| Formula | Case | Functional | Remark | Result |
|---|---|---|---|---|
| reaction Ru(dmbd)(CO)3* → Ru(CH3C(CH2)C(CH2)CH2)(CO)3* + H* on Al-terminated RuAl(100) precovered with 22.3 Ru per nm² | 1.61 nm² cell, dmbd: 2,3-dimethylbutadiene | harmonic transition-state theory on optB88-vdW//rev-vdW-DF2 | the same calculation in rev-vdW-DF2 missed its lab check on clean surfaces' barriers; the search may have missed a lower arrangement of the layer; may be too fast, as any rise to the separated fragments isn't counted | log10 of the reaction probability per collision from the gas (300 °C) 0.0 |
| reaction Mo(acac)3* → Mo(acac)2* + acac* on Mo(110) precovered with 4.6 CH<sub>3</sub> per nm² | 1.75 nm² cell, acac: acetylacetonate | harmonic transition-state theory on RPBE//rev-vdW-DF2 | any barrier to entering the layer is left out; may be too fast, as any rise to the separated fragments isn't counted | log10 of the reaction probability per collision from the gas (300 °C, if the layer doesn't block it) -42.1 |
| reaction Co(EtCp)2* → Co(cyclo[C(CHCH3)CHCHCHCH])(EtCp)* + H* on Si-terminated CoSi2(111) precovered with 5.4 Cl per nm² | 1.49 nm² of surface per periodic cell | harmonic transition-state theory on RPBE//rev-vdW-DF2 | may be too fast, as any rise to the separated fragments isn't counted | log10 of the reaction probability per collision from the gas (300 °C, if the layer doesn't block it) -5.3 |
| AlH(CH<sub>3</sub>)<sub>2</sub>* → AlH(CH<sub>3</sub>)* + CH<sub>3</sub>* on F-precovered (9.8 nm⁻²) Al/Ir-terminated IrAl(110) | 1.02 nm² of surface per periodic cell | harmonic transition-state theory on rev-vdW-DF2 | this method missed its lab check on clean surfaces' barriers; the layer has a lower arrangement that the search missed; the saddle has no imaginary mode on a rigid slab; the surface itself rearranges; the layer rearranges into a higher form than its reference, and a lower one may exist; the search may have missed a lower arrangement of the layer; may include a further rebuilding of the surface | log10 of the reaction probability per collision from the gas (300 °C, if the layer doesn't block it) 0.0 |
| HCOOH* → CHOH* + O* on Rh(211) at a MeCp precoverage of 1.7 nm⁻² | 1.78 nm² of surface per periodic cell | harmonic transition-state theory on rev-vdW-DF2 | this method missed its lab check on clean surfaces' barriers; the layer has a lower arrangement that the search missed; any barrier to entering the layer is left out | log10 of the reaction probability per collision from the gas (300 °C, if the layer doesn't block it) -3.0 |
| O–O bond cleavage (O<sub>2</sub>* → 2 O*) on Ir(111) at a Cp precoverage of 1.9 per nm² | 1.61 nm² of surface per periodic cell | harmonic transition-state theory on RPBE//rev-vdW-DF2 | the layer has a lower arrangement that the search missed; any barrier to entering the layer is left out | log10 of the reaction probability per collision from the gas (300 °C, if the layer doesn't block it) 0.0 |
| loss of one O atom from adsorbed HCHO to the Ru(0001) surface, leaving CH<sub>2</sub>* and O*, at a CH<sub>3</sub> precoverage of 5.9 per nm² | 1.02 nm² of surface per periodic cell | harmonic transition-state theory on RPBE//rev-vdW-DF2 | any barrier to entering the layer is left out | log10 of the reaction probability per collision from the gas (300 °C, if the layer doesn't block it) -8.2 |
| reaction Co(iPr-dad)2* → Co(iPr-dad)* + iPr-dad* on Co/Si-terminated CoSi(100) precovered with 15.4 Si per nm² | 1.56 nm² cell, iPr-dad: 1,4-diisopropyl-1,4-diazabutadiene | harmonic transition-state theory on optB88-vdW//rev-vdW-DF2 | the same calculation in rev-vdW-DF2 missed its lab check on clean surfaces' barriers; the barrier may be far too high, as the path may not begin at the reactant's lowest pose; the surface itself rearranges; the layer is metastable; only an estimate, as no saddle converged | log10 of the reaction probability per collision from the gas (300 °C) 0.0 |